DFT results

compound  symmetry  case  method  remark  energy of formation [eV]
TiTaAl6  Cmmm, no. 65  neutral aluminum vacancy defect (site 1 of 3), 32-atom cell, μi = μi(pure element)  PET-OMAD-S (machine-learned potential)  -  2.00
Si3C  P3m1, no. 156  neutral carbon-on-silicon antisite defect (site 3 of 9), in the carbon-rich limit, using a cell of 36 atoms  LDA  doubtful: it includes the strain energy of another functional's geometry  -0.12